{"formula": "CaAlSi", "sg": "I41md", "case": "(100) surface, 6.3 Å film", "xc": "PBEsol", "density of states within about 0.2 eV of the Fermi level [states/eV per atom]": 0.702}
{"formula": "HfNbCSn", "sg": "P-3m1", "case": "(11-20) surface, 6.5 Å film", "xc": "r²SCAN+SOC", "density of states within about 0.2 eV of the Fermi level [states/eV per atom]": 0.609}
{"formula": "TiNb7", "sg": "I4/mmm", "case": "(100) surface, 9.2 Å film", "xc": "HSE06", "density of states within about 0.2 eV of the Fermi level [states/eV per atom]": 1.101}
{"formula": "Cu2PdSc2", "case": "(110)-oriented slab, about 12 Å thick (on the ordered crystal's own axes), with Au for the outermost Cu", "xc": "HSE06", "density of states within about 0.2 eV of the Fermi level [states/eV per atom]": 0.433}
{"formula": "Sn2Pd13(100) surface", "sg": "P-1, #2", "case": "9.0 Å film", "xc": "mBEEF", "density of states within about 0.2 eV of the Fermi level [states/eV per atom]": 1.003}
{"formula": "AgSr8", "sg": "I4/mmm, #139", "xc": "r²SCAN", "density of states within about 0.2 eV of the Fermi level [states/eV per atom]": 1.046}
{"formula": "AlAg5", "sg": "Cmmm, #65", "xc": "HSE06", "density of states within about 0.2 eV of the Fermi level [states/eV per atom]": 0.251}
{"formula": "SnCu2Te3(010) surface", "sg": "Imm2, #44", "case": "6.4 Å film", "xc": "MS-B86bl", "density of states within about 0.2 eV of the Fermi level [states/eV per atom]": 0.095}
{"formula": "MgTiAu4", "sg": "P4/mmm", "case": "(101) surface, 12.7 Å film", "xc": "r²SCAN", "density of states within about 0.2 eV of the Fermi level [states/eV per atom]": 0.693}
{"formula": "Sc2TeSe(11-20) surface", "sg": "P-6m2, #187", "case": "9.7 Å film", "xc": "HSE06", "density of states within about 0.2 eV of the Fermi level [states/eV per atom]": 0.478}
{"formula": "AlAg7(100) surface", "sg": "I4/mmm, #139", "case": "10.1 Å film", "xc": "r²SCAN+SOC", "remark": "doubtful", "density of states within about 0.2 eV of the Fermi level [states/eV per atom]": 0.352}
{"formula": "Ag4ScY", "sg": "P4/mmm, #123", "xc": "r²SCAN", "density of states within about 0.2 eV of the Fermi level [states/eV per atom]": 0.411}
{"formula": "Nb3Ti4(110) surface", "sg": "I4/mmm, #139", "case": "4.6 Å film", "xc": "PBEsol", "density of states within about 0.2 eV of the Fermi level [states/eV per atom]": 1.424}
{"formula": "W5V3", "sg": "P4/mmm, #123", "xc": "HSE06", "density of states within about 0.2 eV of the Fermi level [states/eV per atom]": 0.454}
{"formula": "Mn3Ge(10-11) surface", "sg": "P6_3/mmc, #194", "case": "12.0 Å film", "xc": "HISS", "density of states within about 0.2 eV of the Fermi level [states/eV per atom]": 0.378, "spin polarisation near the Fermi level [%]": -22.68, "largest spin moment on one atom [μB]": 3.973}
{"formula": "Sc2C (discandium carbide)", "sg": "P-3m1, #164", "case": "(11-20) slab, 9.9 Å film", "xc": "r²SCAN", "density of states within about 0.2 eV of the Fermi level [states/eV per atom]": 0.704}
{"formula": "AuMgSr(001) surface", "sg": "Pnma, #62", "case": "8.9 Å film", "xc": "PBEsol", "density of states within about 0.2 eV of the Fermi level [states/eV per atom]": 0.686}
{"formula": "Zr8CN2(001) surface", "sg": "C2/m, #12", "case": "14.6 Å film", "xc": "HSE06", "density of states within about 0.2 eV of the Fermi level [states/eV per atom]": 0.630}
{"formula": "CrLaAs2(11-20) surface", "sg": "R-3m, #166", "case": "8.0 Å film", "xc": "WC", "density of states within about 0.2 eV of the Fermi level [states/eV per atom]": 0.422, "spin polarisation near the Fermi level [%]": 50.29, "largest spin moment on one atom [μB]": 3.564}
{"formula": "HfSbS4", "sg": "C2/m", "case": "sheet, 2 layers", "xc": "mTASK", "density of states within about 0.2 eV of the Fermi level [states/eV per atom]": 0.296}
{"formula": "CrPd4", "case": "(001) film, about 8 Å thick", "xc": "HSE06", "remark": "not the ground state", "density of states within about 0.2 eV of the Fermi level [states/eV per atom]": 0.399, "spin polarisation near the Fermi level [%]": 54.80, "largest spin moment on one atom [μB]": 3.733}
{"formula": "Co2Fe3Mn", "sg": "Cmmm, #65", "xc": "SOGGA", "density of states within about 0.2 eV of the Fermi level [states/eV per atom]": 0.818, "spin polarisation near the Fermi level [%]": 30.58, "largest spin moment on one atom [μB]": 2.687}
{"formula": "La3NTeSe(010) surface", "sg": "P2_1/m, #11", "case": "8.4 Å film", "xc": "PBEsol", "density of states within about 0.2 eV of the Fermi level [states/eV per atom]": 0.785}
{"formula": "NiIr4Y5(110) surface", "sg": "P4/mmm, #123", "case": "7.1 Å film", "xc": "GAM", "density of states within about 0.2 eV of the Fermi level [states/eV per atom]": 0.642}
{"formula": "MoRbTeO6(11-20) surface", "sg": "P312, #149", "case": "5.3 Å film", "xc": "TM", "remark": "doubtful: the cell's symmetry or starting geometry may have kept it from a lower structure", "density of states within about 0.2 eV of the Fermi level [states/eV per atom]": 0.046}
{"formula": "Ga2Sc3N5", "case": "(001)-oriented slab, about 8 Å thick ({110} on the underlying cubic axes), with Sb for the outermost N", "xc": "MVS", "density of states within about 0.2 eV of the Fermi level [states/eV per atom]": 0.468}
{"formula": "AlZr2Si2(100) surface", "sg": "Immm, #71", "case": "7.7 Å film", "xc": "r²SCAN+SOC", "density of states within about 0.2 eV of the Fermi level [states/eV per atom]": 0.496}
{"formula": "MoTi4(101) surface", "sg": "I4/m, #87", "case": "8.7 Å film", "xc": "r²SCAN+D3(BJ)-ATM", "density of states within about 0.2 eV of the Fermi level [states/eV per atom]": 1.245}
{"formula": "MgRhIn2", "sg": "Cmcm", "case": "(001) surface, 4.2 Å film", "xc": "LDA", "remark": "doubtful", "density of states within about 0.2 eV of the Fermi level [states/eV per atom]": 0.908}
{"formula": "AuNb(100) surface", "sg": "Cmme, #67", "case": "3.6 Å film", "xc": "MS-PBEl", "density of states within about 0.2 eV of the Fermi level [states/eV per atom]": 0.831}
{"formula": "InTi2N(11-20) surface", "sg": "R3m, #160", "case": "6.1 Å film", "xc": "LDA", "density of states within about 0.2 eV of the Fermi level [states/eV per atom]": 0.690}
{"formula": "Sn6Au2Pd(100) surface", "sg": "C2/m, #12", "case": "10.1 Å film", "xc": "HSE06", "remark": "doubtful", "density of states within about 0.2 eV of the Fermi level [states/eV per atom]": 0.461}